PBE+D3(BJ) run on PdTiMoS6 (Cm), Sb dopant on a S site (Sb_S) (site 4 of 6), 1 in 18 finished: mean density of states in a window of roughly ±0.4 eV centred on EF = 0.310 states/eV per atom